Calculated properties

Q: What does DFT (PBEsol) give for the band of the O-H stretch of hydrogen-bonded OH bonded to two Hf (the lower in wavenumber of 2 such; one mode per cell) at the reacting site after the step O-H* + MoO2Cl2 → O-MoO2Cl* + HCl on hydroxyl-terminated monoclinic HfO2(-111) with 2.3 terminal and 2.3 bridged OH per nm² (in-plane cell area of 1.3 nm²) (remark: the product may have lower forms)?
A: The average interatomic distance in the bonds that stretch is 1.022 Å.

Task: estimate the r2SCAN+rVV10 result for NbOI2-type monolayer NbOI2 (biaxial strain of -4%, optimized from a polar starting geometry) (remark: not checked against measurements; it has no polar well).
Answer: shortest Nb–O interatomic distance for Nb with 6 neighbours 1.87 Å, maximum Nb–O bond length for Nb with coordination number 6 1.88 Å, shortest Nb–I interatomic distance for Nb with 6 neighbours 2.77 Å and maximum Nb–I bond length for Nb with coordination number 6 2.88 Å

Task: estimate the rev-vdW-DF2 result for I_Ta in the outermost atomic layer of Ta(110) (optimized geometry has I off its nominal site).
Answer: I height above the topmost atoms of the clean surface 1.79 Å, distance of I from the ideal lattice position 2.12 Å, I–Ta nearest-neighbour distance 2.89 Å, I Bader charge -0.56 e and largest atomic displacement in the host lattice 0.16 Å

Q: What does r2SCAN meta-GGA give for an H atom (neighbours Zn at 1.66 Å (which has 3 O), Zn at 1.69 Å (3 O); nearest O at 2.62 and 2.89 Å) at interstitial H (charge -1; as H on metal; nearest metals Zn at 1.7 Å, Zn at 1.7 Å, Ga at 2.8 Å, Zn at 3.4 Å and Ga at 3.5 Å) in amorphous InGaZnO4 (remark: such values missed their lab check, which had only other elements; a learned potential made the glass; usually not the lowest form at this charge; includes a lasting rearrangement of the glass)?
A: The ²H quadrupole coupling constant C_Q is 0.062 MHz and the EFG asymmetry parameter η is 0.45.